Calculated properties

- As substituting for Si at the Σ5 (210)[001] symmetric tilt grain boundary in diamond-cubic Si, most stable site, charge 0, one solute atom per 0.99 nm²: r2SCAN (remark: a carrier is delocalized, so it depends on the cell's size) shortest As-Si distance from the solute 2.38 Å, Voronoi volume of the As solute 21.4 Å³